compound & space group & functional & remark & result \\
\hline
beta-AlLi & Fd$\bar{3}$m, #227 & r2SCAN & not checked against measurements & ballistic-limit conductance per cross-sectional area, current crossing the (001) plane 0.177 ×10¹⁵ S/m²; ballistic-limit conductance per cross-sectional area, current crossing the (110) plane 0.179 ×10¹⁵ S/m²; ballistic-limit conductance per cross-sectional area, current crossing the (111) plane 0.176 ×10¹⁵ S/m²; ⟨G/A⟩ in the ballistic limit, averaged over all plane normals 0.178 ×10¹⁵ S/m² \\
the gas-phase ion-pair formation e⁻ + SiCl2(OSiMe3) → SiCl2⁻ + OSiMe3⁺ (rearranged) + e⁻ & - & r2SCAN-D4//ωB97X-D3(BJ) & not checked against measurements & minimum energy thermochemically required for the reaction at 0 K 8.77 eV \\